Compound & Symmetry & System & Method & Remark & Result \\
\hline
Nb2Co & - & (101) film, about 10 Å thick, with Mn for the outermost Co & PBEsol & - & mean distance to the closest neighbouring atom 2.462 Å; separation of the outermost nuclei along the surface normal 8.132 Å; substituent–host nearest-neighbor distance in the film 2.302 Å \\
potassium manganese chloride(010) surface & P2$_1$/m & 7.8 Å thick & HSE06 & not the ground state & mean distance to the closest neighbouring atom 2.515 Å; separation of the film's two opposite outermost atomic planes 6.124 Å; minimum interatomic distance 2.299 Å \\
ordered Ga$_{0.5}$Al$_{0.5}$Sb(100) surface & Pmn2$_1$ & 8.7 Å thick & HSE06 & - & mean distance to the closest neighbouring atom 2.637 Å; separation of the film's two opposite outermost atomic planes 7.038 Å; minimum interatomic distance 2.614 Å \\
strontium aluminum germanide Sr$_3$Al$_2$Ge$_4$ & C2/m & (110) surface plane, 11.8 Å thick & r2SCAN & - & mean distance to the closest neighbouring atom 2.740 Å; separation of the film's two opposite outermost atomic planes 10.96 Å; minimum interatomic distance 2.498 Å \\